formula & system & method & remark & Bader charge of the kicked Si (before the kick) [e] & mean Bader charge of the Si bonded to it (before the kick) [e] \\
\hline
initially bare Si(100), with buckled dimers (p(2×2)), then modified (added Br: 8.5 per nm²) & recoil ejection of SiBr3 from the surface, kick along the outward normal to the group SiBr3 as a whole, which has 1 Si-Si bond to the surface and whose Si lies 1.48 Å below the highest atom, 1.18 nm² cell at 0 K & DFT-r2SCAN & Bader's method divides the host's own bonds unreliably & 1.78 & 0.13 \\